Calculated properties

rutile-type SiO2(110) surface, d_slab = 5.9 Å
functional: PBEsol
nearest-neighbor distance averaged over all atoms: 1.700 Å
geometric slab thickness excluding atomic radii: 5.508 Å
min. internuclear distance: 1.661 Å

CoNiGeSi(110) surface in Pmm2, No. 25, d_slab = 6.7 Å
functional: r2SCAN
nearest-neighbor distance averaged over all atoms: 2.316 Å
geometric slab thickness excluding atomic radii: 4.691 Å
min. internuclear distance: 2.204 Å

NiAgAl2(010) surface in C2/m, No. 12, d_slab = 7.1 Å
functional: PBE
nearest-neighbor distance averaged over all atoms: 2.536 Å
geometric slab thickness excluding atomic radii: 5.821 Å
min. internuclear distance: 2.417 Å

SrCu2Ga(11-20) surface in R-3m, No. 166, d_slab = 6.3 Å
functional: PBEsol
nearest-neighbor distance averaged over all atoms: 2.587 Å
geometric slab thickness excluding atomic radii: 4.460 Å
min. internuclear distance: 2.416 Å

BiNbS2Se2 in Pm, No. 6, two-dimensional (2D) nanosheet, number of layers: 3
functional: PBE+D3(BJ)
nearest-neighbor distance averaged over all atoms: 2.523 Å
distance between the outermost atomic planes: 14.65 Å
mean interlayer distance: 5.737 Å

Ga2AlP3(010) surface in Imm2, No. 44, d_slab = 17.5 Å
functional: PBE
nearest-neighbor distance averaged over all atoms: 2.368 Å
geometric slab thickness excluding atomic radii: 15.95 Å
min. internuclear distance: 2.341 Å

WSSe in R3m, sheet, 3 layers
functional: PBE+D3(BJ)
nearest-neighbor distance averaged over all atoms: 2.454 Å
distance between the outermost atomic planes: 15.71 Å
mean interlayer distance: 6.222 Å

Li4Mg(100) surface in C2/m, No. 12, d_slab = 13.7 Å
functional: PBEsol
nearest-neighbor distance averaged over all atoms: 2.884 Å
geometric slab thickness excluding atomic radii: 12.23 Å
min. internuclear distance: 2.841 Å

Ge2SiC(11-20) surface in R3m, No. 160, d_slab = 7.1 Å
functional: LDA
nearest-neighbor distance averaged over all atoms: 2.054 Å
geometric slab thickness excluding atomic radii: 6.600 Å
min. internuclear distance: 1.912 Å

layered hexagonal AlN(0001) surface, d_slab = 6.3 Å
functional: PBE
nearest-neighbor distance averaged over all atoms: 1.916 Å
geometric slab thickness excluding atomic radii: 4.268 Å
min. internuclear distance: 1.914 Å

MoP in P-6m2, (11-20) surface, 6.4 Å film
functional: PBEsol
nearest-neighbor distance averaged over all atoms: 2.393 Å
geometric slab thickness excluding atomic radii: 5.054 Å
min. internuclear distance: 2.360 Å

PbSbAsO6(11-20) surface in P312, No. 149, d_slab = 5.2 Å
functional: PBE
nearest-neighbor distance averaged over all atoms: 1.885 Å
geometric slab thickness excluding atomic radii: 4.207 Å
min. internuclear distance: 1.684 Å

PtPd3Ni2Si3(010) surface in Amm2, No. 38, d_slab = 5.3 Å
functional: PBEsol
nearest-neighbor distance averaged over all atoms: 2.311 Å
geometric slab thickness excluding atomic radii: 4.118 Å
min. internuclear distance: 2.243 Å

In4GaP2As3(100) surface in Imm2, No. 44, d_slab = 4.2 Å
functional: PBE
nearest-neighbor distance averaged over all atoms: 2.522 Å
geometric slab thickness excluding atomic radii: 3.084 Å
min. internuclear distance: 2.437 Å

TiNbRu2 in P4/mmm, (110) surface, 6.6 Å film
functional: PBE
nearest-neighbor distance averaged over all atoms: 2.653 Å
geometric slab thickness excluding atomic radii: 4.561 Å
min. internuclear distance: 2.598 Å

BaCu2S2(100) surface in I4/mmm, No. 139, d_slab = 5.8 Å
functional: PBEsol
nearest-neighbor distance averaged over all atoms: 2.416 Å
geometric slab thickness excluding atomic radii: 4.301 Å
min. internuclear distance: 2.215 Å

SnBi in Cmce, (001) surface, 9.7 Å film
functional: PBEsol
nearest-neighbor distance averaged over all atoms: 3.076 Å
geometric slab thickness excluding atomic radii: 7.651 Å
min. internuclear distance: 3.007 Å

cubic ZnTe(110) surface, d_slab = 4.4 Å
functional: PBE
nearest-neighbor distance averaged over all atoms: 2.589 Å
geometric slab thickness excluding atomic radii: 2.631 Å
min. internuclear distance: 2.589 Å

HfTiSi2(010) surface in Pmc21, No. 26, d_slab = 10.2 Å
functional: PBEsol
nearest-neighbor distance averaged over all atoms: 2.500 Å
geometric slab thickness excluding atomic radii: 9.274 Å
min. internuclear distance: 2.377 Å

SrMg2 Laves phase(10-10) surface, d_slab = 11.1 Å
functional: PBEsol
nearest-neighbor distance averaged over all atoms: 3.292 Å
geometric slab thickness excluding atomic radii: 9.217 Å
min. internuclear distance: 3.109 Å

Si2CGe(11-20) surface in R3m, No. 160, d_slab = 8.4 Å
functional: PBEsol
nearest-neighbor distance averaged over all atoms: 2.014 Å
geometric slab thickness excluding atomic radii: 8.304 Å
min. internuclear distance: 1.827 Å

Ga5P2As3 in Imm2, (100) surface, 7.9 Å film
functional: PBEsol
nearest-neighbor distance averaged over all atoms: 2.367 Å
geometric slab thickness excluding atomic radii: 6.535 Å
min. internuclear distance: 2.325 Å

CuAgInSn in P3m1, (11-20) surface, 8.5 Å film
functional: PBEsol
nearest-neighbor distance averaged over all atoms: 2.624 Å
geometric slab thickness excluding atomic radii: 6.948 Å
min. internuclear distance: 2.450 Å

L12 Fe3Pt(111) surface, d_slab = 8.6 Å
functional: PBE
nearest-neighbor distance averaged over all atoms: 2.616 Å
geometric slab thickness excluding atomic radii: 6.468 Å
min. internuclear distance: 2.593 Å

WIrO4(001) surface in P21/c, No. 14, d_slab = 10.4 Å
functional: PBEsol
nearest-neighbor distance averaged over all atoms: 1.895 Å
geometric slab thickness excluding atomic radii: 9.042 Å
min. internuclear distance: 1.816 Å

β-SnF2(001) surface, d_slab = 12.4 Å
functional: PBEsol
nearest-neighbor distance averaged over all atoms: 2.074 Å
geometric slab thickness excluding atomic radii: 11.76 Å
min. internuclear distance: 2.069 Å

wurtzite CuCl(10-10) surface, d_slab = 6.6 Å
functional: PBE
nearest-neighbor distance averaged over all atoms: 2.271 Å
geometric slab thickness excluding atomic radii: 3.854 Å
min. internuclear distance: 2.225 Å

AgCuS(100) surface in Cmcm, No. 63, d_slab = 5.8 Å
functional: PBEsol
nearest-neighbor distance averaged over all atoms: 2.254 Å
geometric slab thickness excluding atomic radii: 4.469 Å
min. internuclear distance: 2.140 Å

L10 NiCu(110) surface in P4/mmm, No. 123, d_slab = 3.5 Å
functional: PBEsol
nearest-neighbor distance averaged over all atoms: 2.388 Å
geometric slab thickness excluding atomic radii: 1.764 Å
min. internuclear distance: 2.345 Å

rhombohedral Sb2Se3 in R-3m, sheet, 2 layers
functional: PBE+D3(BJ)
nearest-neighbor distance averaged over all atoms: 2.830 Å
distance between the outermost atomic planes: 16.28 Å
mean interlayer distance: 9.409 Å

CoNiSi2(001) surface in P21, No. 4, d_slab = 8.9 Å
functional: PBE
nearest-neighbor distance averaged over all atoms: 2.313 Å
geometric slab thickness excluding atomic radii: 7.438 Å
min. internuclear distance: 2.289 Å

MgGeO3(001) surface in C2/m, No. 12, d_slab = 5.7 Å
functional: PBE
nearest-neighbor distance averaged over all atoms: 1.802 Å
geometric slab thickness excluding atomic radii: 4.569 Å
min. internuclear distance: 1.712 Å